First-principles data

crystal	case	theory	remark	mean F-Hf ICOHP (added F bonded to 2 Hf) [eV]	mean F-Hf bond order ICOBI (added F bonded to 2 Hf)
hydroxyl-terminated monoclinic-phase HfO$_{2}$($\bar{1}$11) carrying 2.3 singly coordinated and 2.3 bridging OH groups per nm², after 4.6 OH groups per nm² were each replaced by one F	1.31 nm² cell	r2SCAN+rVV10	from a provisional projection	-3.94	0.41